Computed values

Crystal & Symmetry & System & Theory & Remark & Ionization energy [eV] \\
\hline
Sn$_{3}$P$_{4}$ (11$\bar{2}$0) & R$\bar{3}$m & 8.2 Å film & HISS & - & 5.1 \\
AgOF & C2/m & (010) surface, 9.6 Å film & PBEsol & - & 5.7 \\
Ba$_{4}$P$_{2}$O (110) & Cmce & 6.5 Å film & HISS+SOC & - & 2.8 \\
Sr$_{5}$SSe$_{4}$ (100) & I4/mmm & 4.4 Å film & rMS-RPBEl & - & 4.5 \\
In$_{3}$Al$_{2}$P$_{3}$As$_{2}$ (100) & Imm2 & 8.2 Å film & r2SCAN & - & 5.3 \\
Sn$_{2}$Ge$_{3}$Se$_{2}$Te$_{3}$ (11$\bar{2}$0) & R3m & 8.3 Å film & r2SCAN & - & 4.9 \\
In2Ga3As3Sb2 & Cm & (010) surface, 4.2 Å film & r2SCAN & - & 5.2 \\
SiGe & Cm & (010) surface, 7.9 Å film, hydrogen-capped & LDA & - & 4.6 \\
MoSeTe & P63mc & sheet, 2 layers & r2SCAN & doubtful & 5.7 \\
CdZn2S2Se & P63mc & (10-10) surface, 3.4 Å film & HSEsol & - & 6.4 \\
Hf3TiBi2P2 & P3m1 & (11-20) surface, 5.6 Å film & HSE06 & - & 4.3 \\
In3GaTe3Se & - & sheet & PBEsol+D3(BJ) & doubtful & 5.2 \\